- BaAg2TiSe4 in Pma2, orthorhombic: HSE06 hybrid DFT calculated band-gap energy 1.61 eV